crystal, symmetry, system, method, lowest zone-centre optic mode frequency (negative when imaginary) [cm^-1]
Al3B2P3As2, "R3m, rhombohedral", +1.5% biaxial strain in the (0001) plane, HSE06 hybrid DFT, 71.04